{"formula": "a-SiO₂ slab with 4.1 surface OH per nm²", "case": "reaction [C4H12NSi]* + Mo(PhEt)2 → [C4H12NSi]Mo(PhEt)* + PhEt (Mo(PhEt)2 = bis(ethylbenzene)molybdenum) at a full inhibitor layer of bis(dimethylamino)dimethylsilane (bound by SiMe2(NMe2)2 + H* → SiC4H12N* + C2H7N; 2.1 per nm²), less one molecule per cell,, 1.45 nm² cell", "xc": "rev-vdW-DF2//r2SCAN+rVV10", "remark": "not checked against measurements; a lower path may exist; from a constrained structure, not a true saddle; one patch of a glass that a learned potential made; the reference layer relaxed to a lower form; the slab has a lower form", "transition-state energy (relative to the separated reactants) [eV]": 1.65, "activation barrier (from the adsorbed state) [eV]": 2.50}